Computed values

At the r2SCAN+rVV10 level, wurtzite AlN with Mg on 25% of the cation sites and Zr on 25% of the cation sites (stress-free, one quasi-random Al24Mg12Zr12N48 cell, single domain) shows a clamped-ion piezoelectric coefficient e33 of -0.43 C/m2, an e33 − e33^(0), with e33^(0) the clamped-ion term of 3.63 C/m2 and a clamped-ion C33 of 350 GPa.
At the LAK on r2SCAN geometries level, an O atom (bonded to 3 In and 1 Ga; 3.21 Å from the defect) at an O vacancy holding one H (charge +1; as H on metal; the missing O was bonded to 3 In; nearest metals In at 2.1 Å, In at 2.2 Å, In at 2.3 Å, In at 3.5 Å and In at 3.8 Å) in amorphous multicomponent oxide with In, Ga and Zn cations in a mole ratio of 10:1:1 (remark: such values missed their lab check; a learned potential made the glass) shows a NQCC C_Q for ¹⁷O of -2.00 MHz.
At the ωB97M-V//ωB97X-D3(BJ) level, the gas-phase dissociation InMe2(OSiH3)⁻ → InMe2⁻ + SiH3O (remark: not checked against measurements) shows a fragmentation energy at 0 K of 3.81 eV.
According to RPBE at r2SCAN's lattice, C on O's site next to Ca on Hf's site in monoclinic HfO2 (P21/c) (charge +2, at a 3-fold site of O, C1 symmetry) has a mean C–O distance (defect C to 2 O neighbours) of 1.323 Å.
At the ωB97M-V//ωB97X-D3(BJ) level, the polar dissociation of an isolated W(CO)2(NH3) molecule to W(CO)(NH3)⁻ and CO⁺ by electron impact (remark: not checked against measurements; spin-contaminated) shows a thermochemical threshold Eth(0 K) of 15.65 eV.
According to r2SCAN, the (02-21) twin boundary in corundum Al2O3 (remark: not checked against measurements) has an excess energy of the grain boundary per unit area of 1.763 J/m² and an excess volume per unit area of 0.49 Å.
According to LC-ωPBE-D3(BJ)/SMD//B3LYP-D4, the aqueous cleavage of the Si-O bond of Si(OH)2-O in the ring Si(OH)2O(SiH2O)3 (a cluster model of SiO2) by HF with H3O⁺ (associative mechanism, 3 additional explicit waters, preformed etchant complex at 1 mol/L) (remark: this method missed its lab check; the change with temperature is unreliable) has a log10 of the Eyring rate constant per bond (s⁻¹) at 80 °C and 1 M preassociated etchant of 1.6.
At the r2SCAN+rVV10 level, the band of the Si-O stretch of OH bonded to Hf and Si (mixed with the motion of the slab's own bonds; one mode per cell) at the reacting site after the step O-H* + HfCl4 → O-HfCl3* + HCl on hydroxylated α-cristobalite SiO2(101) (single silanols, 4.9 OH/nm²) (in-plane cell area of 1.6 nm²) (remark: the product may have lower forms) shows a mean bond distance of the stretching bonds of 1.675 Å and a longitudinal Cartesian force constant between the bonded atoms of 18.7 eV/Å².
At the r2SCAN+rVV10 level, the reaction Si-CH3 + HCl → Si-Cl + CH4 of one molecule with one Si-CH3 bond in Si30C10O55H30 model of organosilicate glass (SiCOH) with a methyl-to-silicon ratio of 1:3 (attack at the Si of one SiO3C1 unit, 1.84 Å bond picked for low saddle-point energy, leaving C attached to 3 H and 1 Si at 110°, 111° and 112° to this bond) (remark: barely checked against measurements; the glass is a bond-switching model; probably about 0.2 eV too low, to judge by coupled cluster on molecules) shows a saddle-point energy (isolated molecule + pristine glass taken as zero) of 1.56 eV and an ETS − E(lowest state of the molecule beside the bond) of 1.96 eV.
According to r2SCAN-D4//ωB97X-D3(BJ), the gas-phase dissociative electron attachment e⁻ + MgCpBr → MgCp + Br⁻ (remark: not checked against measurements) has a thermochemical threshold Eth(0 K) of 0.93 eV.
According to r2SCAN-D4//ωB97X-D3(BJ), the gas-phase dissociation SiF(NMe2)2 → SiF(NMe2) + NMe2 (remark: not checked against measurements) has an energy required to break the bond at T = 0 K of 1.93 eV.
At the rev-vdW-DF2 on r2SCAN+rVV10 geometries level, one Hf atom on a substrate-free 1T-HfS2 single layer with an isolated S vacancy in the upper atomic plane of S (remark: the same calculation in r2SCAN+rVV10 missed its lab check) shows a saddle-point energy for permeation relative to the free atom of -2.89 eV and a transition-state energy for passing through the sheet, relative to an adatom on the pristine sheet of 2.02 eV.